Calculated properties

SCAN run on tetragonal SnGaPt₄ (space group P4/mmm, no. 123) finished: DOS within ~0.4 eV of EF = 0.322 states/eV per atom
r2SCAN meta-GGA run on Fe3Co3Ni2 (space group R-3m), Pt substituting for Ni, 12.5% Pt finished: DOS within ~0.4 eV of EF = 0.878 states/eV per atom, spin polarization ratio near the Fermi energy = -68.59 %, net spin magnetisation per cell = 61.1 μ_B, largest single-site spin moment (m_max) = 2.966 μ_B
r2SCAN meta-GGA run on TiRhP (space group P31m), Se substituting for P (next to 6 Rh and 3 Ti), 1 in 9 finished: DOS within ~0.4 eV of EF = 0.582 states/eV per atom
SOGGA run on triclinic HgIn₂Te₂ (space group P-1, no. 2), neutral V(Te) defect (6-fold site), 30-atom simulation cell finished: DOS within ~0.4 eV of EF = 0.366 states/eV per atom
HISS run on orthorhombic W₂CaB₆ (space group Immm, no. 71), C(B) defect (8-fold site), on 1 of 18 sublattice sites finished: DOS within ~0.4 eV of EF = 0.169 states/eV per atom
GGA-PBEsol run on monoclinic Sn₄AgAuNiCo (space group Cm, no. 8) finished: DOS within ~0.4 eV of EF = 0.548 states/eV per atom, Hill shear modulus = 40.96 GPa, VRH Young's modulus = 109.2 GPa, maximum phonon frequency at Γ (simulation cell) = 234.6 cm-1, alloy formation enthalpy from the C2/m parent compounds Ni₂AuAgSn₄ and Co₂AuAgSn₄ = 1.545 meV per atom, Voigt-Reuss-Hill Poisson ratio ν_VRH = 0.333
mBEEF run on monoclinic AlAu₂Sr₂ (space group C2/m, no. 12) finished: DOS within ~0.4 eV of EF = 0.617 states/eV per atom
HSE06 hybrid DFT run on tetragonal Nb₃Si₂ (space group P4/mbm, no. 127), Sb(Si) defect, on 1 of 12 sublattice sites finished: DOS within ~0.4 eV of EF = 0.456 states/eV per atom